Computed values

With binary-encounter-Bethe (BEB) theory on Hartree-Fock orbitals with an ωB97M-V threshold, we obtain for gaseous Sc(MeCp) (name: (methylcyclopentadienyl)scandium) (remark: not checked against measurements; Hartree-Fock's electronic state may differ from DFT's) a Maxwellian electron-impact ionization rate coefficient at Te = 2 eV of 4.1e-15 m³/s, a Maxwellian electron-impact ionization rate coefficient at Te = 3 eV of 1.5e-14 m³/s, a Maxwellian electron-impact ionization rate coefficient at Te = 5 eV of 5.1e-14 m³/s and a Maxwellian electron-impact ionization rate coefficient at Te = 10 eV of 1.7e-13 m³/s.

With binary-encounter-Bethe (BEB) theory on Hartree-Fock orbitals with an ωB97M-V threshold, we obtain for gaseous Rh(MeCp)(C4H6) (name: (butadiene)(methylcyclopentadienyl)rhodium) (remark: not checked against measurements; Hartree-Fock's electronic state may differ from DFT's) a Maxwellian electron-impact ionization rate coefficient at Te = 2 eV of 1.4e-15 m³/s, a Maxwellian electron-impact ionization rate coefficient at Te = 3 eV of 8.1e-15 m³/s, a Maxwellian electron-impact ionization rate coefficient at Te = 5 eV of 4.3e-14 m³/s and a Maxwellian electron-impact ionization rate coefficient at Te = 10 eV of 2e-13 m³/s.

With binary-encounter-Bethe (BEB) theory on Hartree-Fock orbitals with an ωB97M-V threshold, we obtain for gaseous ZnCl(NC4H8) (name: chloro(pyrrolidino)zinc) (remark: not checked against measurements) a Maxwellian electron-impact ionization rate coefficient at Te = 2 eV of 5.3e-16 m³/s, a Maxwellian electron-impact ionization rate coefficient at Te = 3 eV of 3.7e-15 m³/s, a Maxwellian electron-impact ionization rate coefficient at Te = 5 eV of 2.3e-14 m³/s and a Maxwellian electron-impact ionization rate coefficient at Te = 10 eV of 1.2e-13 m³/s.

With binary-encounter-Bethe (BEB) theory on Hartree-Fock orbitals with an ωB97M-V threshold, we obtain for gaseous AlH2(OEt) (name: ethoxodihydridoaluminium) (remark: not checked against measurements) a Maxwellian electron-impact ionization rate coefficient at Te = 2 eV of 1.8e-16 m³/s, a Maxwellian electron-impact ionization rate coefficient at Te = 3 eV of 1.7e-15 m³/s, a Maxwellian electron-impact ionization rate coefficient at Te = 5 eV of 1.2e-14 m³/s and a Maxwellian electron-impact ionization rate coefficient at Te = 10 eV of 6.9e-14 m³/s.

With binary-encounter-Bethe (BEB) theory on Hartree-Fock orbitals with an ωB97M-V threshold, we obtain for gaseous MgCl(SMe) (name: chloro(methanethiolato)magnesium) (remark: not checked against measurements) a Maxwellian electron-impact ionization rate coefficient at Te = 2 eV of 5.1e-16 m³/s, a Maxwellian electron-impact ionization rate coefficient at Te = 3 eV of 3.7e-15 m³/s, a Maxwellian electron-impact ionization rate coefficient at Te = 5 eV of 2.2e-14 m³/s and a Maxwellian electron-impact ionization rate coefficient at Te = 10 eV of 1e-13 m³/s.

With binary-encounter-Bethe (BEB) theory on Hartree-Fock orbitals with an ωB97M-V threshold, we obtain for gaseous SnH2(iPr) (name: dihydrido(isopropyl)tin) (remark: not checked against measurements) a Maxwellian electron-impact ionization rate coefficient at Te = 2 eV of 6.6e-16 m³/s, a Maxwellian electron-impact ionization rate coefficient at Te = 3 eV of 4.1e-15 m³/s, a Maxwellian electron-impact ionization rate coefficient at Te = 5 eV of 2.2e-14 m³/s and a Maxwellian electron-impact ionization rate coefficient at Te = 10 eV of 1e-13 m³/s.

Calculations on gaseous SiH3Et (name: ethylsilane) with binary-encounter-Bethe (BEB) theory on Hartree-Fock orbitals with an ωB97M-V threshold (remark: not checked against measurements) yield a Maxwellian electron-impact ionization rate coefficient at Te = 2 eV of 1.5e-16 m³/s, a Maxwellian electron-impact ionization rate coefficient at Te = 3 eV of 1.5e-15 m³/s, a Maxwellian electron-impact ionization rate coefficient at Te = 5 eV of 1.2e-14 m³/s and a Maxwellian electron-impact ionization rate coefficient at Te = 10 eV of 6.7e-14 m³/s.

Calculations on gaseous Mo(CO)5 (name: pentacarbonylmolybdenum) with binary-encounter-Bethe (BEB) theory on Hartree-Fock orbitals with an ωB97M-V threshold (remark: not checked against measurements; its ionization threshold is unsure; Hartree-Fock's electronic state may differ from DFT's) yield a Maxwellian electron-impact ionization rate coefficient at Te = 2 eV of 9.5e-16 m³/s, a Maxwellian electron-impact ionization rate coefficient at Te = 3 eV of 5.2e-15 m³/s, a Maxwellian electron-impact ionization rate coefficient at Te = 5 eV of 2.6e-14 m³/s and a Maxwellian electron-impact ionization rate coefficient at Te = 10 eV of 1.2e-13 m³/s.

With binary-encounter-Bethe (BEB) theory on Hartree-Fock orbitals with an ωB97M-V threshold, we obtain for gaseous AsClBr2 (name: dibromochloroarsine) (remark: not checked against measurements) a Maxwellian electron-impact ionization rate coefficient at Te = 2 eV of 3.4e-16 m³/s, a Maxwellian electron-impact ionization rate coefficient at Te = 3 eV of 3.1e-15 m³/s, a Maxwellian electron-impact ionization rate coefficient at Te = 5 eV of 2.1e-14 m³/s and a Maxwellian electron-impact ionization rate coefficient at Te = 10 eV of 1.1e-13 m³/s.

Calculations on gaseous c-C5H10 (name: cyclopentane) with binary-encounter-Bethe (BEB) theory on Hartree-Fock orbitals with an ωB97M-V threshold (remark: not checked against measurements) yield a Maxwellian electron-impact ionization rate coefficient at Te = 2 eV of 1.7e-16 m³/s, a Maxwellian electron-impact ionization rate coefficient at Te = 3 eV of 1.8e-15 m³/s, a Maxwellian electron-impact ionization rate coefficient at Te = 5 eV of 1.4e-14 m³/s and a Maxwellian electron-impact ionization rate coefficient at Te = 10 eV of 8.1e-14 m³/s.

With binary-encounter-Bethe (BEB) theory on Hartree-Fock orbitals with an ωB97M-V threshold, we obtain for gaseous PCl5 (name: phosphorus pentachloride) (remark: not checked against measurements) a Maxwellian electron-impact ionization rate coefficient at Te = 2 eV of 2.6e-16 m³/s, a Maxwellian electron-impact ionization rate coefficient at Te = 3 eV of 2.7e-15 m³/s, a Maxwellian electron-impact ionization rate coefficient at Te = 5 eV of 2e-14 m³/s and a Maxwellian electron-impact ionization rate coefficient at Te = 10 eV of 1.2e-13 m³/s.

Calculations on gaseous IrH2F (name: fluorodihydridoiridium) with binary-encounter-Bethe (BEB) theory on Hartree-Fock orbitals with an ωB97M-V threshold (remark: not checked against measurements; Hartree-Fock's electronic state may differ from DFT's) yield a Maxwellian electron-impact ionization rate coefficient at Te = 2 eV of 1.6e-16 m³/s, a Maxwellian electron-impact ionization rate coefficient at Te = 3 eV of 1.4e-15 m³/s, a Maxwellian electron-impact ionization rate coefficient at Te = 5 eV of 9.3e-15 m³/s and a Maxwellian electron-impact ionization rate coefficient at Te = 10 eV of 5e-14 m³/s.

With binary-encounter-Bethe (BEB) theory on Hartree-Fock orbitals with an ωB97M-V threshold, we obtain for gaseous Sc(OH)2 (name: dihydroxoscandium) (remark: not checked against measurements; Hartree-Fock's electronic state may differ from DFT's) a Maxwellian electron-impact ionization rate coefficient at Te = 2 eV of 1.3e-15 m³/s, a Maxwellian electron-impact ionization rate coefficient at Te = 3 eV of 5.1e-15 m³/s, a Maxwellian electron-impact ionization rate coefficient at Te = 5 eV of 1.9e-14 m³/s and a Maxwellian electron-impact ionization rate coefficient at Te = 10 eV of 6.6e-14 m³/s.

With binary-encounter-Bethe (BEB) theory on Hartree-Fock orbitals with an ωB97M-V threshold, we obtain for gaseous HF (name: hydrogen fluoride) (remark: not checked against measurements) a Maxwellian electron-impact ionization rate coefficient at Te = 2 eV of 2.9e-18 m³/s, a Maxwellian electron-impact ionization rate coefficient at Te = 3 eV of 5.8e-17 m³/s, a Maxwellian electron-impact ionization rate coefficient at Te = 5 eV of 7.5e-16 m³/s and a Maxwellian electron-impact ionization rate coefficient at Te = 10 eV of 6.5e-15 m³/s.

With binary-encounter-Bethe (BEB) theory on Hartree-Fock orbitals with an ωB97M-V threshold, we obtain for gaseous In(OH2) (name: aquaindium) (remark: not checked against measurements) a Maxwellian electron-impact ionization rate coefficient at Te = 2 eV of 3.9e-15 m³/s, a Maxwellian electron-impact ionization rate coefficient at Te = 3 eV of 1.2e-14 m³/s, a Maxwellian electron-impact ionization rate coefficient at Te = 5 eV of 3.6e-14 m³/s and a Maxwellian electron-impact ionization rate coefficient at Te = 10 eV of 9.8e-14 m³/s.

With binary-encounter-Bethe (BEB) theory on Hartree-Fock orbitals with an ωB97M-V threshold, we obtain for gaseous FeI(CO)3 (name: tricarbonyliodoiron) (remark: not checked against measurements; Hartree-Fock's electronic state may differ from DFT's; a ground state's spin is unsure) a Maxwellian electron-impact ionization rate coefficient at Te = 2 eV of 7.1e-16 m³/s, a Maxwellian electron-impact ionization rate coefficient at Te = 3 eV of 4.5e-15 m³/s, a Maxwellian electron-impact ionization rate coefficient at Te = 5 eV of 2.4e-14 m³/s and a Maxwellian electron-impact ionization rate coefficient at Te = 10 eV of 1.1e-13 m³/s.